DFT results

With r2SCAN meta-GGA, we obtain for MnPt2Zn in No. 139 a modulus of rigidity of 73.5 GPa, a Young modulus of 195 GPa, a lateral contraction ratio ν of 0.33, a crystal density of 14.7 g cm⁻³, a B of 187 GPa and a universal elastic anisotropy index of 0.69.
Calculations on K2LaPmTe4 in P2/m with HSE06 hybrid DFT (remark: 4f levels left out) yield a calculated energy gap of 2.0 eV.
Calculations on C4H8O8V in Aea2 with r2SCAN+U+rVV10 yield a V magnetic moment of 0.72 μ_B.
Calculations on AgAu4Sn in No. 12 with r2SCAN meta-GGA yield a modulus of rigidity of 11.9 GPa, a Young modulus of 34.3 GPa, a lateral contraction ratio ν of 0.45, a crystal density of 15.2 g cm⁻³, a B of 105 GPa and a universal elastic anisotropy index of 4.9.